Simulation summary

[binary-encounter-Bethe (BEB) theory on G0W0 levels//ωB97X-D3(BJ)] gaseous GeCl, name: chlorogermylidyne radical (remark: not checked against measurements): total cross section for ionization by electron impact at 8 eV = 0.110 Å², total cross section for ionization by electron impact at 10 eV = 0.541 Å², total cross section for ionization by electron impact at 12 eV = 0.947 Å², total cross section for ionization by electron impact at 15 eV = 2.30 Å², total cross section for ionization by electron impact at 20 eV = 4.22 Å², total cross section for ionization by electron impact at 30 eV = 6.44 Å²
[optB88-vdW//rev-vdW-DF2] CH2CH2OH adsorbed on Ru(0001) precovered with 4.9 C2H5 per nm², 1.02 nm² cell (remark: the same calculation in rev-vdW-DF2 missed its lab check on clean surfaces; the layer has a lower arrangement that the search missed; the search may have missed a lower arrangement of the layer): formation energy relative to CH₄(g), H₂O(g) and H₂(g) = 1.61 eV, adsorption energy relative to that on the clean surface (positive = destabilized) = 0.39 eV
[rev-vdW-DF2] hydroxylated (101) face of α-cristobalite SiO₂ with 4.9 OH nm⁻² present as single silanols, band of the Si-O stretch of OH bonded to Si (one mode per cell) at the reacting site after the step La-O-H* + Hf(NMe2)4 → La-O-Hf(NMe2)3* + HNMe2 (earlier: LaCp3 binds at O-H and loses Cp as CpH, then H2O replaces the grafted group's Cp with OH, releasing CpH (twice)), computational cell 1.6 nm² in area (remark: not checked against measurements; other bonds also changed, which the equation doesn't show; the product may have lower forms): infrared intensity per cell for polarization perpendicular to the surface = 67 km/mol
[r2SCAN on HSE06 geometries] 4H-SiC, P substitutional on C next to a P substitutional on Si, 4H polytype, charge +1, spin 1/2, on the hexagonal site of C and the quasi-cubic site of Si, about Cs symmetry, nucleus: P with 3 C at 1.79 to 1.80 Å and 1 P at 2.20 Å, part of the defect and with the most spin (remark: this charge is never the stable one): Voronoi atomic spin population ρ = 0.269 electrons
[RPBE//rev-vdW-DF2] atomic O adsorbed on Al-terminated γ-TiAl(110) precovered with 13.9 N per nm², slab area 1.37 × 10⁻¹⁴ cm² per cell (remark: the same calculation in rev-vdW-DF2 missed its lab check on clean surfaces; the surface itself rearranges; the layer rearranges into a lower form than its reference; an adsorbed state may be short-lived; the layer has a lower arrangement that the search missed; may include a further rebuilding of the surface): reaction energy of formation from gaseous H₂O and gaseous H₂ = -2.45 eV, adsorption energy relative to that on the clean surface (positive = destabilized) = -0.96 eV
[r2SCAN on r2SCAN+rVV10 geometries] clean β-Ga₂O₃(010) surface, Cl atom (in CH3AlCl; bonded to Al, and to Ga of the surface) of reacted AlMe2Cl (split into CH3AlCl (on Ga and O) and CH3 (on Ga)), adsorbed at an areal density of 0.73/nm² (remark: the surface is metastable, as it has a lower form; other products may be lower): atoms-in-molecules (AIM) charge on Cl in the ground state = -0.72 e, final-state Bader charge of Cl, including the core-hole charge = 0.01 e, ΔN_Bader of the adsorbate (core-hole state minus ground state, overestimates charge transfer) = 0.22
[r2SCAN ΔSCF on r2SCAN+rVV10 geometries] adsorbate-free Ir (111) facet, surface Ir atom (bonded to 9 Ir, and to Cl of the adsorbate; 0.1 Å above the adsorbate-free surface's top heavy atom; one of 2 alike) beside intact adsorbed WOCl4, adsorbed at an areal density of 0.98/nm² (remark: its lab check passed, but had no case like this; partly dissociated, with a bond stretched by over 18%; at best metastable, as a reacted form is lower): Ir 4f7/2 core-level binding energy relative to EF (calibrated against one experimental peak) = 60.60 eV, binding energy offset of the iridium 4f7/2 photoemission peak from the substrate's own peak = -0.21 eV, initial-state Ir 4f7/2 chemical shift referenced to the substrate signal = -0.26 eV, final-state (screening) contribution to the Ir 4f7/2 binding energy shift from the substrate line = 0.05 eV
[RPBE//rev-vdW-DF2] reaction Pt(CH3)3(Cp)* → Pt(cyclo[CCHCHCHCH])(CH3)3* + H* on Pt(111) (remark: the barrier may be too low, as DFT didn't follow the whole path; the reactant is unbound in this method, so this means little): forward activation barrier from the adsorbed reactant = 0.57 eV
[LC-ωPBE-D3(BJ)/SMD//B3LYP-D4] solution-phase reaction SiH(NH₂)₂(SiH₃) + H₂O₂ → SiH(NH₂)₂(OSiH₃) + H₂O (solvent: water), 1 M in pure H2O, no dissociation, no explicit solvent waters (remark: checked against only a few measurements): ΔG of reaction (25 °C) = -532.3 kJ mol⁻¹
[HSE06 ΔSCF on r2SCAN geometries] 2H-WSe₂, N substitutional on Se next to a Re substitutional on W, 2H polytype, at the measured lattice, charge 0, atom: W with 1 N at 2.02 Å and 5 Se at 2.54 to 2.55 Å, 2.0 Å from the defect (remark: such values missed their lab check, which had only other elements): ΔEB(W 4f) relative to the perfect crystal = 0.19 eV
[hybrid DFT (HSE06)] α-Al₂O₃, N substitutional on O next to a vacancy on the O sublattice, spin state with total moment 1 μB for defect charge +2 and 0 μB for defect charge +1, metastable form of the defect at charge +2 (remark: such values missed their lab check): luminescence band width at 0 K for capture of an electron by the defect with charge +2 = 0.79 eV
[r2SCAN+rVV10] free-standing (-111) slab of monoclinic (P21/c) ZrO₂ with 6 cation layers, Zr-site Sc doping at mid-thickness, 2 Sc and 1 vacant O site per 44 Å² of film, uncapped (remark: not checked against measurements): mean effective co-ordination number of scandium = 5.85, mean scandium bond length ⟨d⟩ = 2.114 angstrom, average q_Bader(Sc) = 2.09 e, shortest Sc–Sc distance = 4.30 angstrom, closest Sc-to-O-vacancy distance = 2.25 angstrom, average change in bond vectors far from the dopants = 0.05 angstrom
[LAK on r2SCAN geometries] In-Ga-O in the amorphous phase (In:Ga at. ratio 1:5), O atom (bonded to 2 Ga; to 1 In and 2 Ga without the defect; 3.09 Å from the defect) at an O vacancy holding one H (charge +1; as H on metal; the missing O was bonded to 1 In and 2 Ga; nearest metals Ga at 1.6 Å, In at 2.3 Å, Ga at 2.7 Å, Ga at 2.9 Å and Ga at 3.2 Å) (remark: such values missed their lab check; a learned potential made the glass; includes a lasting rearrangement of the glass): ¹⁷O C_Q = 4.80 MHz
[r2SCAN molecular dynamics] initially bare Mo(110), then modified (added F: 1.2 per nm²), recoil ejection of MoF from the surface, kick along the outward normal to the group MoF as a whole with ligands that it shared with its neighbours, which has 10 Mo-Mo and 2 F-Mo bonds to the surface and whose Mo lies 1.48 Å below the highest atom, 0.84 nm² cell at 0 K, one trajectory after a recoil of 9.008 eV: maximum substrate atom displacement at the moment of MoF escape = 0.20 angstrom
[HSE06 on r2SCAN geometries] In-Zn-O in the amorphous phase (In:Zn at. ratio 5:1), O atom (bonded to 4 In; 3.00 Å from the defect) at interstitial H (charge -1; as a hydroxyl; nearest metals Zn at 2.5 Å, Zn at 2.7 Å, In at 2.8 Å, In at 2.8 Å and In at 2.9 Å) (remark: such values missed their lab check; a learned potential made the glass; it may ionize in a larger cell; metals trap two of the electrons, and in HSE06 such forms are almost never as stable as charge +1; the sign means little, as η is near 1): ¹⁷O C_Q = 2.04 MHz
[optB86b-vdW on r2SCAN geometries] Ru₂Al₃ [I4/mmm, tetragonal], La substitutional on Ru (remark: not checked against measurements): heat of solution of lanthanum (references: bulk La and bulk Ru) = 4.17 eV
[PBEsol ΔSCF on r2SCAN+rVV10 geometries] bare (101) surface of anatase TiO₂, surface Ti atom (bonded to 5 O, and to O of the adsorbate; 0.9 Å below the adsorbate-free surface's top heavy atom; one of 2 alike) beside intact adsorbed acetylacetone (enol), adsorbed at an areal density of 0.86/nm² (remark: its calibration, in a metal, may not carry over; less sure, as electrons probably drifted into a level that the hole pulls down; less sure for a transition metal in a compound): binding energy Eb of the titanium 2p3/2 level with respect to the vacuum level of the surface without adsorbates (calibrated to one measured line) = 462.86 eV
[PBEsol ΔSCF on r2SCAN+rVV10 geometries] adsorbate-free hexagonal La₂O₃(0001), O atom (bonded to C; O-C 1.14 Å) of intact adsorbed Mo(CO)6, adsorbed at an areal density of 0.83/nm² (remark: its lab check passed, but had no case like this; the substrate's O line converged slowly; a bond of the surface opens; a little less sure, as it converged slowly): binding energy offset of the oxygen 1s photoemission peak from the substrate's own peak = 4.57 eV
[DFT (PBEsol)] sphalerite-type AlN with Mg and Hf occupying 25% and 25% of the cation sublattice, respectively, stress-free, Al₂₄Mg₁₂Hf₁₂N₄₈ SQS supercell, one configuration (remark: not checked against measurements): total energy difference with respect to the wurtzite phase = 161.9 meV per formula unit
[DFT (r2SCAN)] Ga-Zn-O in the amorphous phase (Ga:Zn at. ratio 2:1), O atom (bonded to 2 Ga and 1 Zn; 3.32 Å from the defect) at an O vacancy (charge +2; the missing O was bonded to 2 Ga and 2 Zn; nearest metals Ga at 2.1 Å, Ga at 2.3 Å, Zn at 2.4 Å, Zn at 2.7 Å and Ga at 3.6 Å) (remark: not checked against measurements; a learned potential made the glass; without the cell's charged background, about 0.2 eV higher per unit of positive charge; with the core hole its sign may differ): O 1s binding energy shift without final-state effects, relative to the O average in the defect-free film = 0.26 eV, initial-state O 1s core-level shift (CLS) from the same atom's binding energy in the pristine structure = 0.29 eV
[LAK on r2SCAN geometries] a-InGaZnO (In:Ga:Zn = 1:1:2), O atom (neighbours Ga at 1.77 Å (which has 4 O), Zn at 1.92 Å (3 O), Zn at 2.01 Å (3 O); 2.58 Å from the defect) at interstitial H (charge -1; as H on metal; nearest metals Zn at 1.7 Å, Zn at 1.8 Å, Zn at 2.8 Å, Zn at 3.0 Å and In at 3.0 Å) (remark: such values missed their lab check; a learned potential made the glass; usually not the lowest form at this charge): ¹⁷O C_Q = -4.43 MHz, η (EFG) = 0.68
[HISS + transition-state theory with r2SCAN prefactors] interstitial H in amorphous In-Hf-Zn oxide (In:Hf:Zn = 3:1:2), mean over samples (remark: a learned potential made the glass; the activation energy is too high, to judge by measurements on In-Ga-Zn oxides): log10 D (cm²/s) at 100 °C, q = +1 = -19.2, log10 D (cm²/s) at 200 °C, q = +1 = -15.5, log10 D (cm²/s) at 300 °C, q = +1 = -13.1, log10 D (cm²/s) at 400 °C, q = +1 = -11.4
[hybrid DFT (HSE06)] zinc-blende GaAs, Sn substitutional on Ga next to interstitial H, S = 1/2 center, net charge +1, symmetry ~C3v (remark: this charge is never the stable one): total net spin on arsenic atoms = 0.40 electrons, total net spin on gallium atoms = 0.14 electrons, total net spin on hydrogen atoms = 0.14 electrons, total net spin on tin atoms = 0.33 electrons
[DD-r2SCAN] HfZrO₄ [Pc, monoclinic], Al substitutional on Hf next to a W substitutional on Hf, ordered alloy, ground-state structure in each charge state (remark: not checked against measurements): ε(0/+1) − Ev = 3.64 eV, dε(+1/0)/dP, referenced to the VBM = 6 meV/GPa, pressure coefficient of the depth of the (+1/0) charge transition level below the conduction band edge = 8 meV/GPa